* ScNb$_{4}$GaB$_{2}$ (space group I4/mcm): r2SCAN crystallographic density D$_{x}$ 7.16 g/cc, energy above the lowest-energy combination of other phases 254 meV atom⁻¹, E$_{coh}$ 6.00 eV per atom, DOS at the Fermi level 0.84 per eV per atom
* Li2MgPdO3 (space group Pmmm): r2SCAN crystallographic density D$_{x}$ 4.47 g/cc, energy above the lowest-energy combination of other phases 33 meV atom⁻¹, E$_{coh}$ 4.38 eV per atom
* Zr$_{3}$B$_{2}$N$_{2}$ (space group R$\bar{3}$m): r2SCAN crystallographic density D$_{x}$ 6.77 g/cc, energy above the lowest-energy combination of other phases 14 meV atom⁻¹, E$_{coh}$ 7.12 eV per atom, DOS at the Fermi level 0.19 per eV per atom
* PtRhSBr$_{5}$ (space group P$\bar{1}$): r2SCAN+rVV10 crystallographic density D$_{x}$ 6.03 g/cc, energy above the lowest-energy combination of other phases 7 meV atom⁻¹, E$_{coh}$ 3.26 eV per atom
* Ba$_{5}$Re$_{3}$O$_{15}$Br (space group P6$_{3}$cm): r2SCAN+rVV10 crystallographic density D$_{x}$ 6.46 g/cc, energy above the lowest-energy combination of other phases -92 meV atom⁻¹, E$_{coh}$ 5.91 eV per atom
* Na$_{3}$AlF$_{6}$ (space group R3): r2SCAN+rVV10 crystallographic density D$_{x}$ 2.98 g/cc, energy above the lowest-energy combination of other phases 16 meV atom⁻¹, E$_{coh}$ 4.67 eV per atom; vs experimental value: Na3AlF6 (α, cryolite, P21/c): density 2.97 g/cm³
* La3MgAlS7 (space group P63): r2SCAN crystallographic density D$_{x}$ 4.13 g/cc, energy above the lowest-energy combination of other phases -15 meV atom⁻¹, E$_{coh}$ 5.30 eV per atom
* HfS$_{2}$ (space group I4$_{1}$/amd): r2SCAN+rVV10 crystallographic density D$_{x}$ 5.83 g/cc, energy above the lowest-energy combination of other phases 118 meV atom⁻¹, E$_{coh}$ 5.97 eV per atom; vs experimental value: HfS2 (P-3m1): density 6.03 g/cm³
* SnCuDy$_3$Se$_7$ (space group P6$_3$, No. 173): r2SCAN crystallographic density D$_{x}$ 6.97 g/cc, energy above the lowest-energy combination of other phases 32 meV atom⁻¹; vs experimental value: density 7.1505 g/cm³ (hexagonal, calculated from lattice parameters)
* Tl4BaI6 (space group P4/mmm): r2SCAN+rVV10 crystallographic density D$_{x}$ 6.55 g/cc, energy above the lowest-energy combination of other phases 33 meV atom⁻¹, E$_{coh}$ 2.92 eV per atom
* NiTa$_{2}$Se$_{3}$S$_{2}$ (space group Cmcm): r2SCAN+rVV10 crystallographic density D$_{x}$ 7.09 g/cc, energy above the lowest-energy combination of other phases 12 meV atom⁻¹, E$_{coh}$ 5.41 eV per atom, DOS at the Fermi level 0.19 per eV per atom
* PtAlGe (space group F$\bar{4}$3m): r2SCAN crystallographic density D$_{x}$ 9.40 g/cc, energy above the lowest-energy combination of other phases 55 meV atom⁻¹, E$_{coh}$ 5.07 eV per atom, DOS at the Fermi level 0.34 per eV per atom